According to DFT (r2SCAN), Ti4Co7Si4 (space group P42/nmc) has a formation energy of -0.68 eV/atom.